rhombohedral Pd2SrGe in #166 / anisotropic Eliashberg theory in r2SCAN / Tc (anisotropic Eliashberg, r2SCAN): 1.2 K
cubic Cu6GeAs in #225 / anisotropic Eliashberg theory in r2SCAN / Tc (anisotropic Eliashberg, r2SCAN): 0.3 K
monoclinic CdPt5Ra4 in #12 / anisotropic Eliashberg theory in r2SCAN / Tc (anisotropic Eliashberg, r2SCAN): 0.0 K
tetragonal Be6Ni2Si in #141 / anisotropic Eliashberg theory in r2SCAN / Tc (anisotropic Eliashberg, r2SCAN): 0.0 K
tetragonal Zr2PbO2 in #139 / anisotropic Eliashberg theory in r2SCAN / Tc (anisotropic Eliashberg, r2SCAN): 3.3 K
HfTi2TaN4 in P-6m2 / anisotropic Eliashberg theory in r2SCAN / Tc (anisotropic Eliashberg, r2SCAN): 6.6 K
monoclinic Ti4N3 in #13 / anisotropic Eliashberg theory in r2SCAN / Tc (anisotropic Eliashberg, r2SCAN): 0.7 K
cubic In3LiSe4 in #221 / anisotropic Eliashberg theory in r2SCAN / Tc (anisotropic Eliashberg, r2SCAN): 1.3 K
monoclinic Nb2TiC3 in #12 / anisotropic Eliashberg theory in r2SCAN / Tc (anisotropic Eliashberg, r2SCAN): 8.2 K
hexagonal Pd2PoTe in #187 / anisotropic Eliashberg theory in r2SCAN / Tc (anisotropic Eliashberg, r2SCAN): 2.3 K
Sc3Si5 in P-62m / anisotropic Eliashberg theory in r2SCAN / Tc (anisotropic Eliashberg, r2SCAN): 2.4 K
Tb2Al in Pnma / anisotropic Eliashberg theory in r2SCAN / Tc (anisotropic Eliashberg, r2SCAN): 1.4 K
cubic ordered Ta0.25Nb0.75C in #221 / anisotropic Eliashberg theory in r2SCAN / Tc (anisotropic Eliashberg, r2SCAN): 15.3 K
ThB12 in Fm-3m / anisotropic Eliashberg theory in r2SCAN / Tc (anisotropic Eliashberg, r2SCAN): 0.0 K
Co2Be9B in R3m / anisotropic Eliashberg theory in r2SCAN / Tc (anisotropic Eliashberg, r2SCAN): 0.0 K
rhombohedral Ti5Sc3C8 in #166 / anisotropic Eliashberg theory in r2SCAN / Tc (anisotropic Eliashberg, r2SCAN): 0.5 K